GaN, complex formed by Ga-site Zn and Ga-site Zn (Zn<sub>Ga</sub>–Zn<sub>Ga</sub>), ground-state configuration in each charge state / HSE06 (remark: the pair may not be bound; not checked against measurements) / change in formation energy at a hydrostatic volume change of -1.5% (charge -2, Fermi level at the valence band top) 87 meV / change in formation energy at a hydrostatic volume change of +1.5% (charge -2, Fermi level at the valence band top) -90 meV / change in formation energy at -2% biaxial strain in the (001) plane (charge -2, Fermi level at the valence band top) 36 meV / change in formation energy at +2% biaxial strain in the (001) plane (charge -2, Fermi level at the valence band top) -370 meV / change in formation energy at -1% strain under uniaxial stress along [100] in the most favourable orientation (charge -2, Fermi level at the valence band top) -68 meV / change in formation energy at +1% strain under uniaxial stress along [100] in the most favourable orientation (charge -2, Fermi level at the valence band top) -88 meV
θ-Al2O3 (C2/m), vacancy of Al next to interstitial H, charge 0, spin 1, on the Al site with 4 O at a mean 1.77 Å, about C1 symmetry, nucleus: O with 3 Al at 1.80 to 1.94 Å, 4.78 Å from the atom with the most spin / HSE06 / net p spin on the atom (in its PAW sphere) 0.393 electrons
dissociation of adsorbed SiH<sub>2</sub>I<sub>2</sub> into adsorbed SiH<sub>2</sub>I and I on CO-precovered Co/Si-terminated CoSi(100) (3.4 CO/nm²), lateral cell area: 1.17 nm² / harmonic transition-state theory on r²SCAN+rVV10//rev-vdW-DF2 (remark: the same calculation in rev-vdW-DF2 missed its lab check on clean surfaces' barriers; an adsorbed state may be short-lived; the slab's lower magnetic state isn't used) / log10 of the forward rate constant in s⁻¹ (200 °C) 7.4 / log10 of the forward rate constant in s⁻¹ (300 °C) 8.3 / log10 of the forward rate constant in s⁻¹ (400 °C) 9.0
Hf<sub>0.25</sub>Zr<sub>0.75</sub>O<sub>2</sub> (polar orthorhombic Pca2₁) doped with Sc on 12.5% of the cation sublattice and charge-balanced by vacancies on 3.12% of O sites, zero external stress, one Zr<sub>21</sub>Hf<sub>7</sub>Sc<sub>4</sub>O<sub>62</sub> SQS supercell, one domain, index 1 for the long axis and 3 for the polar axis, pointing along P relative to fluorite / r2SCAN (remark: not checked against measurements; functionals disagree widely) / piezoelectric constant e33 -0.43 C/m²
CdTe (F-43m) with Sb replacing 3.12% of the Te atoms (4.5×10²⁰ cm⁻³), neutral dopants in a periodic supercell, lattice constants fixed at the undoped r2SCAN+rVV10 values, without SOC / r2SCAN (remark: not checked against measurements) / Fermi level below the valence band edge (undoped host with as many holes in rigid bands) 0.126 eV / density of states at the Fermi level (undoped host with as many holes in rigid bands) 5.4e+21 per eV per cm³
a single Au adatom on monolayer MoSe2, unreacted with the surface / rev-vdW-DF2 (remark: the same calculation in r2SCAN+rVV10 missed its lab check) / binding energy against the free atom (positive if bound) 0.94 eV
short-circuited capacitor of tetragonal P4mm KNbO<sub>3</sub>(001) with VN(001) electrodes, 17 cation planes thick, ending in KO, rock-salt VN strained to fit the film, started as one domain, polarity named as it started / PBEsol on r²SCAN+rVV10 geometries (remark: the same calculation in HSE06 missed its lab check; the film split into two opposed domains, so its polarization and field are only means; carriers spilled into the film in r2SCAN+rVV10, so barriers and fields reflect a pinned band edge, not the interface; rough, as the potential in the film isn't linear) / electron barrier (interface that the polarization points away from) -0.55 eV / electron barrier (interface that the polarization points toward) -0.57 eV / hole barrier (interface that the polarization points away from) 2.05 eV / hole barrier (interface that the polarization points toward) 2.07 eV
near-interface V_Si in the HfO<sub>2</sub>/SiO<sub>2</sub>/Si(110) gate stack, 0.6 Å into the Si from interface 4, the lower (110) face of Si against SiO2, at a site bonded to 1 O + 3 Si, Fermi level at the VBM of Si, against Si / HISS (remark: one site in one model; the defect moves or rebonds away from this site; includes a wider rearrangement of the stack; not checked against measurements) / formation energy (charge 0) 2.89 eV